First-principles data

α-cristobalite SiO2(101) with 4.9 single silanols per nm², band of the O-H stretch of weakly hydrogen-bonded OH bonded to Hf and Si (mixed with the O-H stretch of hydrogen-bonded OH bonded to Si; one mode per cell) at the reacting site after the step O-HfCl3* + HCOOH → O-HfCl2(O2CH)* + HCl (earlier: HfCl4 binds at O-H and loses Cl as HCl), 1.6 nm² cell by rev-vdW-DF2 (remark: not checked against measurements; the product may have lower forms) → IR intensity per cell from the dynamic dipole normal to the surface 0.0 km/mol